Calculated properties

r²SCAN with HSE06 band edges predicts that a fluorine-for-oxygen substitution in SrTeO4 (space group Pbcn, no. 60) (8d: 0.21, 0.33, 0.13) has a no-phonon line energy for hole trapping by the defect in charge state -1 of 2.63 eV, a relaxation energy for hole capture in charge state -1 of 1.29 eV, an average phonon energy for hole capture in charge state -1 of 47 meV, a S (Huang–Rhys, lower bound) for h⁺ capture at q = -1 of 27.5, a classical barrier for nonradiative hole capture in charge state -1 of 0.35 eV and a photoluminescence peak energy for radiative recombination of a valence-band hole with the defect in charge state -1 of 1.35 eV.
r²SCAN+rVV10 predicts that MnNbSe4 (manganese niobium selenide) (space group P2/m, no. 10) has a local magnetic moment on Mn of 3.63 μ_B and a local magnetic moment on Nb of 0.38 μ_B.